DFT results

## α-cristobalite SiO2(101) with 4.9 single silanols per nm², band of the umbrella of CH3 bonded to O (one mode per cell) at the reacting site after the step O-HfCl3* + MeOH → O-HfCl2(OMe)* + HCl (earlier: HfCl4 binds at O-H and loses Cl as HCl), 1.6 nm² cell
DFT-PBEsol results
remark: such values missed their lab check in r2SCAN+rVV10; the product may have lower forms
harmonic wavenumber: 1407 cm-1

## m-hafnium oxide, carbon on the oxygen site paired with scandium on the hafnium site, charge +1, at a 3-fold site of O, C1 symmetry, local vibrational mode: the only one, mainly a stretch of O-C
HSE06 at r2SCAN's lattice results
remark: its lab check passed, but had no case like this; the ground state's spin is unsure
harmonic wavenumber: 1319 cm-1

## zinc-blende CdTe (space group F-43m), vacancy of Te next to interstitial H, charge -1, C2v symmetry, local vibrational mode: the 2nd highest of 3, a bend or wag of H across its bonds to Cd and Cd
HSE06 at r2SCAN's lattice results
remark: the cell may be too small
harmonic wavenumber (64-site cell, one k-point): 559 cm-1

## θ-Al2O3 (space group C2/m), Hf on Al's site next to interstitial H, charge -1, Cs symmetry, local vibrational mode: the 2nd highest of 3
DFT (r2SCAN) results
harmonic wavenumber: 1490 cm-1
harmonic wavenumber (100-site cell, one k-point): 1482 cm-1
harmonic wavenumber (D in place of the defect's H): 1082 cm-1

## GaN (gallium nitride), magnesium on the gallium site, charge -1, C3v symmetry, local vibrational mode: the 2nd highest of 2, in a phonon gap
PBEsol at r2SCAN's lattice results
remark: its lab check passed, but had no case like this
harmonic wavenumber: 355 cm-1

## adsorbate-free Al(111), band of the Al-C stretch of CH3 bonded to Al (one mode per cell) at the reacting site after the step SiMe3* → SiMe2* + Me* (earlier: SiMe3(NMe2) dissociates at its bond to NMe2), 1.1 nm² cell
rev-vdW-DF2 results
remark: such values missed their lab check in r2SCAN+rVV10; the product may have lower forms
harmonic wavenumber: 581 cm-1

## InP (indium phosphide), beryllium on the indium site, charge -1, Td symmetry, local vibrational mode: the 2nd highest of 2, 3-fold degenerate, in a phonon gap
DFT (r2SCAN) results
remark: its lab check passed, but had no case like this
harmonic wavenumber: 245 cm-1
harmonic wavenumber (64-site cell, one k-point): 243 cm-1

## Si(100)-(2×1), with one H on each dimer atom, gain peak (mostly the bend of CH bonded to two C) in the infrared difference spectrum (after less before, reacting groups only, field normal to the surface, 20 cm-1 line width) of the step Si-H* + CoCp2 → Si-C5H5* + CoH(C5H5), 1.2 nm² cell
r2SCAN+rVV10 results
remark: the product may have lower forms
harmonic wavenumber: 1101 cm-1

## β-Si3N4(0001) surface terminated with 6.0 NH2 and 6.0 NH per nm², band of the umbrella of CH3 bonded to C (6 modes per cell) at the reacting site after the step N-H* + Mo(NtBu)2(NMe2)2 → N-Mo(NtBu)2(NMe2)* + HNMe2, 1.5 nm² cell
r2SCAN+rVV10 results
remark: such values missed their lab check in r2SCAN+rVV10; the product may have lower forms
harmonic wavenumber (intensity-weighted mean): 1370 cm-1
harmonic wavenumber with D in place of H: 1040 cm-1

## rutile tin dioxide, nitrogen on the oxygen site paired with zinc on the tin site, charge +2, C1 symmetry, local vibrational mode: the 2nd highest of 2 found about its light atoms, an asymmetric O-N-O stretch
HSE06 at r2SCAN's lattice results
remark: its lab check passed, but had no case like this
harmonic wavenumber: 929 cm-1

## Ge (germanium), substitutional phosphorus dopant paired with a substitutional silicon dopant, at the measured lattice, charge +1, C3v symmetry, local vibrational mode: the 2nd highest of 3, 2-fold degenerate
DFT-PBEsol results
harmonic wavenumber (64-site cell, one k-point): 376 cm-1

## In0.5Ga0.5P(001)-(2×2) surface covered by H, band of the Zn-C stretch of CH3 bonded to Zn (one mode per cell) at the reacting site after the step Zn(CH3)2(g) + H* → ZnCH3* + CH4(g) (at a surface P atom; with one H on each dimer), 1.3 nm² cell
rev-vdW-DF2 results
remark: the product may have lower forms
harmonic wavenumber: 563 cm-1

## adsorbate-free Ru(0001), band of the antisymmetric C-H stretch of CH2 bonded to C and three Ru (one mode per cell) at the reacting site before the step ZnEt* → Zn* + Et* (earlier: ZnEt2 dissociates at its bond to Et), 1.0 nm² cell
r2SCAN+rVV10 results
remark: such values missed their lab check in r2SCAN+rVV10
harmonic wavenumber: 2398 cm-1
harmonic wavenumber with D in place of H: 1769 cm-1

## GaAs (gallium arsenide), copper on the gallium site paired with interstitial lithium, charge -1, C3v symmetry, local vibrational mode: the highest of 2, mainly a stretch of Cu-Li
PBEsol at r2SCAN's lattice results
harmonic wavenumber (64-site cell, one k-point): 374 cm-1

## adsorbate-free Co(0001), band of the symmetric Co-Mo stretch of Mo bonded to three Cl, five Co and O (mixed with the motion of the slab's own bonds; one mode per cell) at the reacting site after the step MoOCl4 → MoOCl3* + Cl*, 0.8 nm² cell
r2SCAN+rVV10 results
remark: such values missed their lab check in r2SCAN+rVV10; the product may have lower forms; less sure, as it couples to atoms that were held
harmonic wavenumber: 309 cm-1

## bare Mo(110), band of the bend of SiH bonded to three Mo (the lower in wavenumber of 2 such; one mode per cell) at the reacting site before the step SiH3* → SiH2* + H* (earlier: SiH4 dissociates at its bond to H), 1.1 nm² cell
rev-vdW-DF2 results
remark: such values missed their lab check in r2SCAN+rVV10
harmonic wavenumber: 480 cm-1

## cubic yttrium oxide (space group Ia-3, no. 206), aluminum on the yttrium site paired with a missing oxygen atom, charge +1, C1 symmetry, local vibrational mode: the only one, mainly a stretch of O-Al
DFT (r2SCAN) results
remark: its lab check passed, but had no case like this; may lie within the host's longitudinal optical band
harmonic wavenumber: 646 cm-1
harmonic wavenumber (¹⁸O in place of ¹⁶O at an O 1.83 Å from the defect's Al): 638 cm-1

## clean Si0.25Ge0.75(001)-2×1, band of the bend of SiH bonded to two Ge and Si (2 modes per cell) at the reacting site after the step AsH3(g) → AsH2* + H* (at the two atoms of one dimer (bare Si and bare Si)), 2.5 nm² cell
r2SCAN+rVV10 results
remark: the product may have lower forms
harmonic wavenumber (intensity-weighted mean): 613 cm-1
harmonic wavenumber with D in place of H: 463 cm-1

## adsorbate-free Rh(111), band of the skeletal bend at B bonded to two F and two Rh (mixed with the antisymmetric Rh-B stretch of B bonded to two F and two Rh; the lower in wavenumber of 2 such; one mode per cell) at the reacting site before the step F* + BF2* → BF3 (earlier: BF3 dissociates at its bond to F), 1.0 nm² cell
DFT-PBEsol results
remark: such values missed their lab check in r2SCAN+rVV10
harmonic wavenumber: 328 cm-1

## TiN(111), with a full layer of O in the places of the next N, band of the symmetric Ti-O stretch of O bonded to three Ti (the lower in wavenumber of 2 such; 11 modes per cell), 0.9 nm² cell
DFT-PBEsol results
remark: such values missed their lab check in r2SCAN+rVV10; an idealized termination
harmonic wavenumber (intensity-weighted mean): 535 cm-1

## HfZrO4 (space group Pc), N on O's site next to W on Hf's site, polar orthorhombic phase, Hf and Zr in alternate (001) planes, charge 0, at a 3-fold site of O, C1 symmetry, local vibrational mode: the only one, mainly a stretch of W-N
DFT (r2SCAN) results
remark: its lab check passed, but had no case like this
harmonic wavenumber: 967 cm-1
harmonic wavenumber (¹⁵N in place of ¹⁴N at the defect's N): 939 cm-1

## 4H-SiC(0001) with 1 ML of H atop the surface Si atoms, band of the antisymmetric deformation of CH3 bonded to N (mixed with the umbrella of CH3 bonded to N; 12 modes per cell) at the reacting site after the step Si-H* + Hf(NMe2)4 → Si-Hf(NMe2)3* + HNMe2, 1.0 nm² cell
DFT-PBEsol results
remark: the product may have lower forms
harmonic wavenumber (intensity-weighted mean): 1410 cm-1

## monoclinic zirconia, carbon on the oxygen site paired with hafnium on the zirconium site, charge +4, at a 3-fold site of O, C1 symmetry, local vibrational mode: the highest of 3
RPBE at r2SCAN's lattice results
remark: its lab check passed, but had no case like this; the structure may be metastable in r2SCAN
harmonic wavenumber: 1275 cm-1